Within r2SCAN+rVV10//rev-vdW-DF2, the elementary step RhCl(CO)$_{2}$* → RhCl(CO)* + CO* on Rh(211) at an Al precoverage of 5.6 nm⁻² (surface cell area 1.07 nm²) (remark: the same calculation in rev-vdW-DF2 missed its lab check on clean surfaces' barriers; the slab's lower magnetic state isn't used) is found to have an apparent activation energy relative to the gas-phase reactant of -4.78 eV and an E$_{TS}$(covered) − E$_{TS}$(clean), both relative to the gas phase of 0.10 eV.
the reaction (CH3)2NNH2* → N(CH3)2* + NH2* on Mo(110) precovered with 1.1 PhMe per nm² (surface cell area 1.75 nm²) was studied in rev-vdW-DF2 (remark: this method missed its lab check on clean surfaces' barriers; any barrier to entering the layer is left out), where its apparent activation energy relative to the gas-phase reactant equals -1.22 eV.
Within rev-vdW-DF2, CH$_{3}$OH(ad) → CH$_{3}$O(ad) + H(ad) on Cp/Ru(0001) (Cp precoverage 1.9 × 10¹⁴ cm⁻²) (surface cell area 1.59 nm²) (remark: this method missed its lab check on clean surfaces' barriers; any barrier to entering the layer is left out) is found to have an apparent activation energy relative to the gas-phase reactant of -0.11 eV.